Simulation summary

monoclinic hafnium oxide, vacancy-N pair (v_O–N_O), net charge +1, at one O lattice position having 3 Hf atoms 2.04 to 2.14 Å away and another having 4 Hf atoms 2.14 to 2.25 Å away by r2SCAN (remark: such values missed their lab check, which had only other elements; the frozen core may make Hf's shifts 10 to 20% too large) -> hafnium 4f initial-state core-level shift (CLS) in binding energy with respect to the pristine crystal, for the one atom with the lower value among 2 inequivalent types 1.9 Å from the center of the defect -0.09 eV, initial-state Hf 4f core-level binding energy shift relative to the pristine crystal for an atom 1.9 Å from the defect center (higher value of 2 inequivalent site types at that distance) 0.00 eV, Hf 4f initial-state CLS (binding-energy scale, perfect-crystal reference) of one atom at a distance of 2.7 Å from the defect centre 0.10 eV, Hf 4f initial-state CLS (binding-energy scale, perfect-crystal reference) of one atom at a distance of 3.2 Å from the defect centre 0.26 eV, Hf 4f initial-state CLS (binding-energy scale, perfect-crystal reference) of one atom at a distance of 3.3 Å from the defect centre 0.44 eV, Hf 4f initial-state CLS (binding-energy scale, perfect-crystal reference) of one atom at a distance of 5.0 Å from the defect centre 0.43 eV
HfSiO4 (I41/amd), vacancy of O, charge +2 by r2SCAN (remark: such values missed their lab check, which had only other elements; the frozen core may make Hf's shifts 10 to 20% too large) -> Hf 4f initial-state CLS (binding-energy scale, perfect-crystal reference) of one atom at a distance of 2.3 Å from the defect centre 0.84 eV, Hf 4f initial-state CLS (binding-energy scale, perfect-crystal reference) of one atom at a distance of 2.4 Å from the defect centre 0.79 eV
ordered Hf₀.₅Zr₀.₅O₂ (Pc, #7), oxygen divacancy (v_O–v_O), orthorhombic (polar), alternating (001) atomic layers of Hf and Zr, defect charge +2, site 1 bond lengths O–Hf 2.04–2.13 Å (×2) and O–Zr 2.17 Å (×1), site 2 bond lengths O–Hf 2.12–2.24 Å (×2) and O–Zr 2.15–2.26 Å (×2) by r2SCAN (remark: such values missed their lab check, which had only other elements; the frozen core may make Hf's shifts 10 to 20% too large) -> Hf 4f initial-state CLS (binding-energy scale, perfect-crystal reference) of one atom at a distance of 1.3 Å from the defect centre 0.44 eV, Hf 4f initial-state CLS (binding-energy scale, perfect-crystal reference) of one atom at a distance of 2.9 Å from the defect centre 0.22 eV, Hf 4f initial-state CLS (binding-energy scale, perfect-crystal reference) of one atom at a distance of 3.1 Å from the defect centre 0.04 eV